DFT results

PbPd in contact with Al₂O₃ was studied in DFT (r2SCAN) (remark: a learned potential made the glass; this method failed a lab check: effective work function on HfO₂), where its EWF equals 4.12 eV.

Within DFT (r2SCAN), Pt₃La in contact with ZrO₂ (remark: a learned potential made the glass; this method failed a lab check: effective work function on HfO₂) is found to have an EWF of 4.23 eV.

Mg3La on amorphous HfO2 was studied in DFT (r2SCAN) (remark: a learned potential made the glass; this method failed a lab check: effective work function on HfO₂), where its EWF equals 3.22 eV.

Ni₃Pt in contact with HfO₂ was studied in DFT (r2SCAN) (remark: a learned potential made the glass; this method failed a lab check: effective work function on HfO₂), where its EWF equals 4.54 eV.

Within DFT (r2SCAN), Ta3Be on amorphous ZrO2 (remark: a learned potential made the glass; this method failed a lab check: effective work function on HfO₂) is found to have an EWF of 3.97 eV.

Within DFT (r2SCAN), HfV on amorphous HfO2 (remark: a learned potential made the glass; this method failed a lab check: effective work function on HfO₂) is found to have an EWF of 3.62 eV.

Within DFT (r2SCAN), HfIr on amorphous SiO2 (remark: a learned potential made the glass) is found to have an EWF of 4.01 eV, a work function of the separated electrode of 3.62 eV and an unrelaxed work of separation of 2.08 J m-2.

Within DFT (r2SCAN), PbSc in contact with Al₂O₃ (remark: a learned potential made the glass; this method failed a lab check: effective work function on HfO₂) is found to have an EWF of 3.58 eV.

Within DFT (r2SCAN), IrPd in contact with ZrO₂ (remark: a learned potential made the glass; this method failed a lab check: effective work function on HfO₂) is found to have an EWF of 4.74 eV.

Within DFT (r2SCAN), Pd₃Lu in contact with SiO₂ (remark: a learned potential made the glass) is found to have an EWF of 4.14 eV, a work function of the separated electrode of 3.95 eV and an unrelaxed work of separation of 0.984 J m-2.

Within DFT (r2SCAN), Pd₃Cu in contact with ZrO₂ (remark: a learned potential made the glass; this method failed a lab check: effective work function on HfO₂) is found to have an EWF of 4.81 eV.

Within DFT (r2SCAN), Ni3Be on amorphous ZrO2 (remark: a learned potential made the glass; this method failed a lab check: effective work function on HfO₂) is found to have an EWF of 4.35 eV.

BeHf in contact with ZrO₂ was studied in DFT (r2SCAN) (remark: a learned potential made the glass; this method failed a lab check: effective work function on HfO₂), where its EWF equals 3.74 eV.

Within DFT (r2SCAN), IrSr on amorphous HfO2 (remark: a learned potential made the glass; this method failed a lab check: effective work function on HfO₂) is found to have an EWF of 3.31 eV.

Within DFT (r2SCAN), AlBe on amorphous Al2O3 (remark: a learned potential made the glass; this method failed a lab check: effective work function on HfO₂) is found to have an EWF of 3.60 eV.

Bi₃Ir in contact with HfSiO₄ was studied in DFT (r2SCAN) (remark: a learned potential made the glass; this method failed a lab check: effective work function on HfO₂), where its EWF equals 4.33 eV.